{"formula": "Sr2MgRhO6", "sg": "I4/m", "xc": "DFT (r2SCAN)", "remark": "not the ground state", "formation energy [eV/atom]": -2.20}
{"formula": "B2 VRu", "sg": "Pm-3m", "case": "(110) surface, 10.5 Å film", "xc": "rVV10", "computed band gap [eV]": 0.00, "experiment": "bulk VRu (CsCl type, Pm-3m): band gap = 0 eV (a metal, no gap)"}
{"formula": "Mo", "sg": "Im-3m", "case": "Li substituting for Mo, 1 in 32", "xc": "DFT-LDA", "remark": "doubtful", "N(E) within ~0.4 eV of EF [states/eV per atom]": 0.617}
{"formula": "AgNbSe₃", "sg": "Cmcm", "case": "(1 0 0) facet, 3.5 Å film", "xc": "HISS", "computed band gap [eV]": 1.70}
{"formula": "Cu₂MgO₈P₂", "sg": "P1", "case": "Pᵢ (q = 0) defect, 26-atom cell", "xc": "DFT (PBEsol)", "remark": "doubtful: the moment doesn't fit the electron count, so bands are partly filled on this k-mesh", "net spin magnetisation per cell [μ_B]": 1.284, "largest local spin magnetic moment μ_spin [μ_B]": 0.436}
{"formula": "Hg₅SeTe₄", "sg": "Cm", "case": "Ag_Hg defect (site 5 of 5), 1 in 15", "xc": "AM05", "remark": "doubtful: it includes the strain energy of another functional's geometry", "ΔE_sub [eV]": 0.48}
{"formula": "V", "sg": "Fd3̄m", "case": "(0 0 1) facet, 4.6 Å film", "xc": "DFT (r2SCAN)", "N(E) within ~0.2 eV of EF [states/eV per atom]": 1.365}
{"formula": "B2 ScPt", "sg": "Pm-3m", "case": "(110) surface, 13.8 Å film", "xc": "hybrid DFT (HSE06)", "remark": "doubtful: it includes the strain energy of another functional's geometry", "surface energy γ [J m-2]": 1.32}
{"formula": "Co₄Ge₅Hf₆Si", "sg": "Cm", "xc": "SevenNet-0 (machine-learned potential)", "transverse acoustic velocity vT in polycrystalline form [km s⁻¹]": 1.920, "Debye temperature derived from elastic moduli [K]": 256.7}
{"formula": "AgAlZr", "sg": "P6̄m2", "case": "(112̄0) facet, 11.2 Å film", "xc": "DFT (r2SCAN)", "average nearest-neighbor distance ⟨dNN⟩ [Å]": 2.734, "slab thickness between the outermost nuclei [Å]": 9.181, "smallest interatomic separation [Å]": 2.534}
{"formula": "VSn2", "sg": "P6222", "xc": "DFT-LDA", "net spin moment [μ_B/atom]": 0.02}
{"formula": "AlAs₄In₄Sb", "sg": "I4̄m2", "xc": "AM05", "computed gap between the highest occupied and lowest unoccupied levels [eV]": 0.000}